Computed values

HSE06 predicts that neutral V_Ba (site 1 of 2) in Ba₃FeTa₂O₉ (space group P-3m1, No. 164) (30-atom supercell) has a total magnetization of the cell of 10 μB and a largest atomic spin magnetic moment of 4.153 μB.
PBEsol gives Pb_Ta (site 2 of 2) in SrTa₄O₁₁ (space group P6₃22, No. 182) (1 in every 8 substituted) (remark: doubtful: the moment doesn't fit the electron count, so bands are partly filled on this k-mesh) a total magnetization of the cell of 0.809 μB and a largest atomic spin magnetic moment of 0.065 μB.